Simulation summary

Within ωB97M-V/SMD//B3LYP-D4 with no outer waters, aqueous [Cu(C2O4)2(H2O)]²⁻ (square pyramidal, doublet, ligand bound by 4 carboxyl O; ligand, in any protonation state: oxalate) is found to have an intrinsic atomic orbital partial charge on copper of 1.40 e, a mean intrinsic atomic orbital charge per oxalate ligand of -1.71 e, an IAO charge on the water ligand of 0.03 e, a q_IAO(most positive H) of 0.421 e and a net spin population (α − β) on Cu of 0.73.
Within ωB97M-V/SMD//B3LYP-D4 with no outer waters, [CuBr(H₂O)₄]+ in water (square pyramidal, doublet) is found to have an intrinsic atomic orbital partial charge on copper of 1.37 e, a Br ligand charge (IAO) of -0.71 e, a mean net charge per inner-sphere water molecule in the intrinsic atomic orbital basis of 0.08 e, a q_IAO(most positive H) of 0.444 e and a net spin population (α − β) on Cu of 0.73.
the [Cu(C₂H₄NO₂)(H₂O)] species in an aqueous medium (distorted T-shaped, singlet, ligand bound by 1 amine N and 1 carboxyl O; ligand, in any protonation state: glycinate) was studied in ωB97M-V/SMD//B3LYP-D4 with no outer waters, where its intrinsic atomic orbital partial charge on copper equals 0.72 e, its intrinsic atomic orbital charge on the glycinate ligand equals -0.82 e, its IAO charge on the water ligand equals 0.10 e and its q_IAO(most positive H) equals 0.442 e.